DFT results

Formula  Space group  System  Functional  Result
orthorhombic WMnCo₂P₂ (100)  Pmn2₁  3.5 Å film  SevenNet-l3i5 (machine-learned potential)  surface energy per unit area 2.1 J m⁻²
tetragonal Th₈Cd₃Cu  P422  -  r2SCAN meta-GGA  DOS near EF (about ±0.4 eV) 1.107 states/eV per atom; formation energy referenced to the I4/mcm phases of Th₂Cu and Th₂Cd 20.06 meV atom⁻¹
3R-NbS₂  -  two-dimensional (2D) nanosheet, 2 layers  r²SCAN+D3(BJ)  DOS near EF (about ±0.2 eV) 0.918 states/eV per atom
HfZrO4  I-4m2  (100) surface, 6.0 Å film  HSE06@PBE  ionization potential 7.7 eV